Computed values

At the rev-vdW-DF2 level, the reaction Ru(CH3C(CH)CHC(CH2)CH3)(dmpd)* → Ru(dmpd)* + CH3C(CH)CHC(CH2)CH3* on Ru(0001) (dmpd: 2,4-dimethylpentadienyl) shows a length of the breaking Ru-C bond in the transition state of 2.62 Å, a magnitude of the imaginary frequency at the transition state in the rigid-slab approximation of 84 cm-1, a net adsorbate charge at the transition state from Bader analysis of -0.87 e and a ΔZPE‡ (forward) of 0.02 eV.
At the rev-vdW-DF2 level, the reaction Ru(CO)2* → Ru(CO)* + CO* on Al-terminated RuAl(100) shows a length of the breaking Ru-C bond in the transition state of 3.40 Å, a magnitude of the imaginary frequency at the transition state in the rigid-slab approximation of 75 cm-1, a net adsorbate charge at the transition state from Bader analysis of -3.46 e and a ΔZPE‡ (forward) of -0.06 eV.